First-principles data

We ran r²SCAN on intermetallic Zn₂Ga₃ (space group No. 12) and found that its real dielectric function ε1(633 nm) is -44 and its imaginary part of the dielectric function at 633 nm is 26.
When FeGe2 (space group Fm-3m) is calculated with r²SCAN, the real dielectric function ε1(633 nm) is 0.19 and the imaginary part of the dielectric function at 633 nm is 27.
We ran r²SCAN on intermetallic ScAuZn (space group No. 187) and found that its real dielectric function ε1(633 nm) is -5.9 and its imaginary part of the dielectric function at 633 nm is 14.
We ran r²SCAN on CaPt3Al5 (space group Cmcm) and found that its real dielectric function ε1(633 nm) is -12 and its imaginary part of the dielectric function at 633 nm is 13.
We ran r²SCAN on intermetallic ScAu₂Al₂ (space group No. 139) and found that its real dielectric function ε1(633 nm) is -1.9 and its imaginary part of the dielectric function at 633 nm is 18.
We ran r²SCAN on intermetallic HfNiIrGa (space group No. 119) and found that its real dielectric function ε1(633 nm) is 7.0 and its imaginary part of the dielectric function at 633 nm is 32.
When TiSc₃C₂S₂ (space group No. 156) is calculated with r²SCAN, the real dielectric function ε1(633 nm) is 14 and the imaginary part of the dielectric function at 633 nm is 9.6.
When barium palladium germanide (BaPd₄Ge₄) (space group No. 87) is calculated with r²SCAN, the real dielectric function ε1(633 nm) is -9.9 and the imaginary part of the dielectric function at 633 nm is 24.
When barringerite (diiron phosphide) is calculated with r²SCAN, the real dielectric function ε1(633 nm) is 2.1 and the imaginary part of the dielectric function at 633 nm is 25.
We ran r²SCAN on intermetallic Sc₄AgGa₂Al (space group No. 166) and found that its real dielectric function ε1(633 nm) is 0.64 and its imaginary part of the dielectric function at 633 nm is 23.
When intermetallic Ir₂FeAl (space group No. 123) is calculated with r²SCAN, the real dielectric function ε1(633 nm) is 13 and the imaginary part of the dielectric function at 633 nm is 30.
When iridium germanide (Ir₂Ge₃) (space group No. 167) is calculated with r²SCAN, the real dielectric function ε1(633 nm) is 10 and the imaginary part of the dielectric function at 633 nm is 17.
When hcp Au (space group P63/mmc) is calculated with r²SCAN, the real dielectric function ε1(633 nm) is -8.4 and the imaginary part of the dielectric function at 633 nm is 3.1.
When intermetallic Ti₉Zn₂Al (space group No. 123) is calculated with r²SCAN, the real dielectric function ε1(633 nm) is -3.6 and the imaginary part of the dielectric function at 633 nm is 21.
When intermetallic Ba₃Ag₄In₂ (space group No. 12) is calculated with r²SCAN, the real dielectric function ε1(633 nm) is -7.3 and the imaginary part of the dielectric function at 633 nm is 11.
When Sc3Ag2Al (space group P4/mmm) is calculated with r²SCAN, the real dielectric function ε1(633 nm) is -4.2 and the imaginary part of the dielectric function at 633 nm is 16.
We ran r²SCAN on Ce2CmO6 (space group P-3m1) and found that its real dielectric function ε1(633 nm) is 9.2 and its imaginary part of the dielectric function at 633 nm is 2.5.
When BaGa2Al2 (space group I4/mmm) is calculated with r²SCAN, the real dielectric function ε1(633 nm) is 7.8 and the imaginary part of the dielectric function at 633 nm is 32.
When Ru₂I₅Cl (space group No. 38) is calculated with r²SCAN+rVV10, the real dielectric function ε1(633 nm) is 8.2 and the imaginary part of the dielectric function at 633 nm is 5.8.
When intermetallic Sr₂IrGa₃ (space group No. 194) is calculated with r²SCAN, the real dielectric function ε1(633 nm) is 4.3 and the imaginary part of the dielectric function at 633 nm is 17.
We ran r²SCAN on Sc4GeS3 (space group I4/mmm) and found that its real dielectric function ε1(633 nm) is 4.4 and its imaginary part of the dielectric function at 633 nm is 8.1.
When intermetallic AuAlSn (space group No. 129) is calculated with r²SCAN, the real dielectric function ε1(633 nm) is -22 and the imaginary part of the dielectric function at 633 nm is 30.
When Ag₂BaBSe₄ (space group No. 121) is calculated with r²SCAN, the real dielectric function ε1(633 nm) is 3.5 and the imaginary part of the dielectric function at 633 nm is 1.2.
We ran r²SCAN on intermetallic YCuGa₂ (space group No. 63) and found that its real dielectric function ε1(633 nm) is -2.0 and its imaginary part of the dielectric function at 633 nm is 12.
We ran r²SCAN on intermetallic Sc₃Pd₂Ga₇ (space group No. 65) and found that its real dielectric function ε1(633 nm) is -2.5 and its imaginary part of the dielectric function at 633 nm is 21.
When strontium rhodium silver antimonide (Sr₂Rh₃AgSb₄) (space group No. 115) is calculated with r²SCAN, the real dielectric function ε1(633 nm) is -4.4 and the imaginary part of the dielectric function at 633 nm is 8.0.
When Pt8Zn2Ge (space group C2/m) is calculated with r²SCAN, the real dielectric function ε1(633 nm) is -6.7 and the imaginary part of the dielectric function at 633 nm is 25.
We ran r²SCAN on nickel platinum boride (NiPt₃B₂) (space group No. 12) and found that its real dielectric function ε1(633 nm) is -4.3 and its imaginary part of the dielectric function at 633 nm is 17.
When Al₃Ir₂NiZrHf₂ (space group No. 38) is calculated with r²SCAN, the real dielectric function ε1(633 nm) is 4.7 and the imaginary part of the dielectric function at 633 nm is 21.
When intermetallic CaAu₃ (space group No. 59) is calculated with r²SCAN, the real dielectric function ε1(633 nm) is -13 and the imaginary part of the dielectric function at 633 nm is 16.
We ran r²SCAN on intermetallic Y₂MnRu₃ (space group No. 194) and found that its real dielectric function ε1(633 nm) is -1.3 and its imaginary part of the dielectric function at 633 nm is 25.
We ran r²SCAN on Y3Ir2Sn4 (space group C2/m) and found that its real dielectric function ε1(633 nm) is 5.8 and its imaginary part of the dielectric function at 633 nm is 19.